[r2SCAN] SiC [P63mc], N on Si's site at the C core of the basal 30° Shockley partial, 4H polytype, Burgers vector 1/3⟨1-100⟩, line along ⟨11-20⟩, glide plane (0001), core structure: glide set, with its core atoms paired along the line, one defect per 12.3 Å of line: shortest interatomic distance from N in the bulk crystal (charge state +1) = 1.67 Å, Löwdin charge of N in the bulk, charge state +1 = 0.05 e